DFT results

crystal  case  method  result
aqueous-phase intermediate of the oxidation of SiH2(SiH3)-SiH3, a silicon cluster model, at its Si-Si bond by the HO2⁻ anion  1 further explicit water, etchant at 1 mol/L, multistep oxidation; at this point: with the bond whole  ωB97M-V/SMD//B3LYP-D4  Wiberg bond index of the Si–Si bond to the leaving group 0.91; q_IAO(central Si) 0.14 e; IAO atomic charge on the departing Si atom 0.55 e
the first transition state in the aqueous oxidation of the Si-Si bond of SiF3-SiH3 (a cluster model of silicon) by peracetic acid with HF  3 further explicit waters, etchant at 1 mol/L, its parts already together, multistep oxidation; at this point: Si-O forms and 3 H transfers  ωB97M-V/SMD//B3LYP-D4  Wiberg bond index of the Si–Si bond to the leaving group 0.92; q_IAO(central Si) 1.64 e; IAO atomic charge on the departing Si atom 0.33 e; Si-O Wiberg bond order (forming bond) 0.27
first transition state in the aqueous cleavage of the Si-Si bond of SiH2-Si on an edge of a ten-atom cage cut from silicon and capped with H, as on a (100) face (a cluster model of silicon) by OH⁻ with N(CH3)4⁺  3 further explicit waters, etchant at 1 mol/L, its parts already together, associative path; at this point: Si-O forms  ωB97M-V/SMD//B3LYP-D4  Wiberg bond index of the Si–Si bond to the leaving group 0.98; q_IAO(central Si) 0.32 e; IAO atomic charge on the departing Si atom 0.05 e; Si-O Wiberg bond order (forming bond) 0.14
intermediate in the aqueous oxidation of the Si-Si bond of SiH3-SiH3 (a cluster model of silicon) by H2O2  2 further explicit waters, etchant at 1 mol/L, multistep oxidation; at this point: with the bond whole  ωB97M-V/SMD//B3LYP-D4  Wiberg bond index of the Si–Si bond to the leaving group 0.98; q_IAO(central Si) 0.34 e; IAO atomic charge on the departing Si atom 0.52 e